DFT results

orthorhombic perovskite CdHfO₃, neutral vacancy on the O sublattice / r²SCAN / change in total cell magnetization due to one vacancy: 0.00 Bohr magnetons
IrPd₂Al₂Bi (P4/nmm), (0 0 1) surface plane, sites: 2 / RPA, on RPBE's structures / CO adsorption energy (RPA): -0.06 eV
Bi3O4I (Pna21) / r²SCAN+rVV10 / modulus of rigidity (G): 15 GPa / Young's modulus E: 40 GPa
In₆W₂TeO₁₈ (P321), (303̄2) surface plane / r²SCAN / surface energy per unit area: 1.21 J m⁻²
SrHfAs2 (R-3m) / r²SCAN+rVV10 / computed energy gap: 0.00 eV
ordered GeSe₀.₇₅S₀.₂₅ (R3m) / r²SCAN+rVV10 / magnetic moment per atom: 0.00 Bohr magnetons per atom
Re7OsAl8Si8 (I4mm) / r²SCAN / mass density: 9.96 g/cm³ / decomposition energy (negative if stable): 41 meV per atom / cohesive energy: 5.78 eV atom⁻¹ / DOS(EF): 0.16 per eV per atom
HfAuAl (F4̄3m) / an optimally tuned hybrid (PBE-based) / tuned fraction of short-range exact exchange: 9.9 % / WF spread Ω for the orbital used to tune the hybrid: 7.73 Å²
Zr₆VBr₁₁ (P1̄) / r²SCAN+rVV10 / bulk modulus B0: 23 GPa
Ti₂Bi (I4/mmm), (0 0 1) surface plane / r²SCAN+rVV10 / vacuum work function: 3.81 eV
CsBa4Ge3 (I4/mcm) / r²SCAN+rVV10 (remark: the magnetic order is undecided) / magnetic moment per atom: 0.04 Bohr magnetons per atom
In₃RhO₆ (Ia3̄), (1 1 0) surface plane / r²SCAN / surface energy per unit area: 1.47 J m⁻²